First-principles data

According to r2SCAN meta-GGA, a (100)-oriented surface of orthorhombic KP₃O₈ (Pnma, #62) has an E_surf of 0.18 J/m^2.

According to r2SCAN meta-GGA, the (100) surface of CoIr (Pmma) has an E_surf of 2.32 J/m^2.